Simulation summary

formula, symmetry, theory, result
(001) Ru3Tc surface, "Pmma, orthorhombic", DFT (r2SCAN), surface energy 2.99 J/m²
Zr2YLiN4, "R-3m, rhombohedral", hybrid DFT (HSE06), calculated least direct gap 3.02 eV; calculated band gap with spin-orbit coupling 2.32 eV
IrMn2Si, "I-4m2, tetragonal", DFT (r2SCAN), largest atomic moment 3.48 μB; magnetisation 0.00 T; size of the spin polarisation at Fermi level 0.00 %; lead of parallel spins over the best other order -250.8 meV per magnetic atom
CuCd4O4H3Cl4, "P3m1, trigonal", DD-RSH-CAM with spin-orbit coupling, calculated band gap 3.57 eV